DFT results

## reaction Ru(Me-amd)2(CO)2* → Ru(CH3NC(CH3)NCH2)(Me-amd)(CO)2* + H* on Ru(10-11), Me-amd: N,N'-dimethylacetamidinate
RPBE//rev-vdW-DF2 results
activation energy from the adsorbed reactant: 0.69 eV
TS energy vs. gas-phase reactant: -0.61 eV

## unsupported (100) nanosheet comprising 4 cationic layers of antipolar Pbca-Hf0.5Zr0.5O2, indexing cell: 10.0 × 5.2 × 5.1 Å, cation order: alternating Hf/Zr planes, adsorbates: none
r2SCAN+rVV10 results
remark: not checked against measurements
surface excess stress parallel to the cell edge of length 5.06 Å (positive values indicate tension): -2.45 N/m
τ⊥ (surface stress normal to the 5.06 Å cell edge, tension positive): 0.67 N/m
magnitude of the shear component of the surface stress along the 5.06 Å axis: 0.10 N/m

## the 180° domain wall on (010) in polar orthorhombic (Pca21) ZrO2, with the tetragonal pattern reversed and the polar layers in register, which is locally Pbca
r2SCAN+rVV10 results
d_mean(Zr) inside a domain: 2.160 Å
mean bond length dav of Zr in the domain-wall layer: 2.158 Å
⟨d(Zr)⟩, saddle point of wall motion: 2.149 Å

## CsCl-type LiAg
DFT-r2SCAN results
remark: not checked against measurements
area fraction of open FS sheets: 37 %
closed electron pocket share of the Fermi surface area: 63 %

## β-silicon nitride, P_N center, charge +1, spin 1/2, on the N site with 3 Si at a mean 1.73 Å, about C3h symmetry, nucleus: Si with 4 N at 1.72 to 1.74 Å, 3.97 Å from the atom with the most spin, mean of 6 alike
PBEsol on HSE06 geometries results
remark: this charge is never the stable one
Voronoi spin population of the atom: 0.000 electrons

## the gas-phase reaction Bi(OEt)3 + H2O → Bi(OH)(OEt)2 + EtOH
ωB97M(2)//PBE0-D3(BJ) results
remark: not checked against measurements
enthalpy of reaction at 298 K: 4.3 kJ/mol

## 3-atom W cluster on Si(100)-(2×1):F with one F on each dimer atom, best structure found, including reacted configurations
r2SCAN+rVV10 results
remark: an atom lies within the surface; it reacts with the surface, and a lower structure may well be missing
shortest W-W distance in the cluster: 2.53 Å
nearest-neighbour distance to surface F: 1.87 Å
sum of the Bader charges of the cluster atoms: 1.23 e
total Hirshfeld spin moment of the cluster: 0.0 μ_B
adhesion energy relative to the free cluster frozen in its supported geometry (positive = bound): 11.92 eV

## Mo(110) with adsorbed CH3CHC(O)CCHC
optB88-vdW//rev-vdW-DF2 results
remark: the same calculation in rev-vdW-DF2 missed its lab check
E_form (ref. CH4(g), H2O(g), H2(g)): 4.36 eV